DFT results

[r²SCAN] V2W3Cr (space group Cmmm): average Bader volume of V = 10.0 Å3, average Bader volume of W = 18.0 Å3, average Bader volume of Cr = 11.1 Å3
[r2SCAN+U+rVV10] VO(HPO₄)·4H₂O (space group P-1, #2): average Bader volume of V = 7.3 Å3, average Bader volume of H = 1.7 Å3, average Bader volume of P = 2.8 Å3, average Bader volume of O = 15.7 Å3
[r²SCAN] La₂CuAu₄Al₃ (space group P-4m2, #115): average Bader volume of La = 22.3 Å3, average Bader volume of Cu = 14.6 Å3, average Bader volume of Au = 29.9 Å3, average Bader volume of Al = 9.0 Å3
[r²SCAN] LuRhAl (space group Pnma): average Bader volume of Lu = 14.7 Å3, average Bader volume of Rh = 29.8 Å3, average Bader volume of Al = 10.0 Å3
[r²SCAN] CrMn₂AlC (space group P4/mmm, #123): average Bader volume of Cr = 12.2 Å3, average Bader volume of Mn = 12.3 Å3, average Bader volume of Al = 13.5 Å3, average Bader volume of C = 10.1 Å3
[r²SCAN] Ti₅Ga₂P₂ (space group Cmce, #64): average Bader volume of Ti = 10.9 Å3, average Bader volume of Ga = 23.1 Å3, average Bader volume of P = 19.2 Å3
[r²SCAN] CaRh₆Sb₄ (space group P-6m2, #187): average Bader volume of Ca = 13.5 Å3, average Bader volume of Rh = 18.2 Å3, average Bader volume of Sb = 19.1 Å3
[r2SCAN+U] Mn₂HfTiO₆ (space group R3, #146): average Bader volume of Mn = 10.2 Å3, average Bader volume of Hf = 9.9 Å3, average Bader volume of Ti = 6.9 Å3, average Bader volume of O = 12.7 Å3
[r²SCAN] monoclinic HfO₂: average Bader volume of Hf = 9.8 Å3, average Bader volume of O = 12.4 Å3
[r2SCAN+rVV10] Ag₂CdSnSe₃S (space group Cm, #8): average Bader volume of Ag = 23.3 Å3, average Bader volume of Cd = 21.8 Å3, average Bader volume of Sn = 21.0 Å3, average Bader volume of Se = 32.0 Å3, average Bader volume of S = 27.5 Å3
[r²SCAN] LuNiGe2 (space group Cmcm): average Bader volume of Lu = 15.0 Å3, average Bader volume of Ni = 14.3 Å3, average Bader volume of Ge = 19.2 Å3
[r²SCAN] Cu3NiCr8S16 (space group R3m): average Bader volume of Cu = 13.3 Å3, average Bader volume of Ni = 12.8 Å3, average Bader volume of Cr = 9.4 Å3, average Bader volume of S = 21.7 Å3
[r²SCAN] TmCoC₂ (space group Amm2, #38): average Bader volume of Tm = 13.0 Å3, average Bader volume of Co = 12.0 Å3, average Bader volume of C = 10.3 Å3
[r2SCAN+rVV10] ScSiSe3 (space group R-3): average Bader volume of Sc = 11.0 Å3, average Bader volume of Si = 10.4 Å3, average Bader volume of Se = 33.4 Å3
[r2SCAN+rVV10] Tl₂SnBr₆ (space group I4/m, #87): average Bader volume of Tl = 31.7 Å3, average Bader volume of Sn = 14.3 Å3, average Bader volume of Br = 34.0 Å3
[r²SCAN] Pd₃Ge (space group Cmcm, #63): average Bader volume of Pd = 16.0 Å3, average Bader volume of Ge = 11.9 Å3
[r2SCAN+rVV10] LiTlCdTe₂ (space group C2/m, #12): average Bader volume of Li = 4.0 Å3, average Bader volume of Tl = 33.8 Å3, average Bader volume of Cd = 23.4 Å3, average Bader volume of Te = 46.0 Å3
[r²SCAN] Ca₃Cu₂Ge₂ (space group Pbcm, #57): average Bader volume of Ca = 14.8 Å3, average Bader volume of Cu = 20.0 Å3, average Bader volume of Ge = 32.2 Å3
[r²SCAN] Y₂CuP (space group Amm2, #38): average Bader volume of Y = 16.9 Å3, average Bader volume of Cu = 23.3 Å3, average Bader volume of P = 26.6 Å3
[r²SCAN] Ca₂Au₅Zn₅ (space group Pmmm, #47): average Bader volume of Ca = 14.2 Å3, average Bader volume of Au = 23.3 Å3, average Bader volume of Zn = 15.8 Å3
[r²SCAN] ScFeP (space group P21/m): average Bader volume of Sc = 10.2 Å3, average Bader volume of Fe = 13.1 Å3, average Bader volume of P = 20.0 Å3
[r²SCAN] Sc₄Ti₂Si₃N₃ (space group C2/c, #15): average Bader volume of Sc = 10.2 Å3, average Bader volume of Ti = 9.4 Å3, average Bader volume of Si = 23.3 Å3, average Bader volume of N = 13.2 Å3
[r2SCAN+rVV10] Ba₈PdAu₃ (space group R-3m, #166): average Bader volume of Ba = 46.1 Å3, average Bader volume of Pd = 43.7 Å3, average Bader volume of Au = 48.3 Å3
[r²SCAN] Sr₂Pt₃AgGa₄ (space group P-4m2, #115): average Bader volume of Sr = 18.1 Å3, average Bader volume of Pt = 27.2 Å3, average Bader volume of Ag = 21.0 Å3, average Bader volume of Ga = 15.8 Å3